Task: estimate the GGA-PBEsol result for ordered Mg0.2Zn0.8S0.2Se0.8 (R3m) (remark: without LO-TO splitting).
Answer: highest-frequency Γ mode without LO–TO splitting 333 cm⁻¹

Task: estimate the MACE-MPA-0 (machine-learned potential) result for HgPb3SeTe3 (Amm2) (remark: without LO-TO splitting).
Answer: highest-frequency Γ mode without LO–TO splitting 125 cm⁻¹